First-principles data

DFT (r2SCAN) predicts that CuNbPd (I4mm) has a real dielectric function ε1(633 nm) of -13 and an imaginary part of the dielectric constant at a wavelength of 633 nm of 21.

DFT (r2SCAN) gives Au2Mg3Zn2 (Cmmm) a real dielectric function ε1(633 nm) of -22 and an imaginary part of the dielectric constant at a wavelength of 633 nm of 16.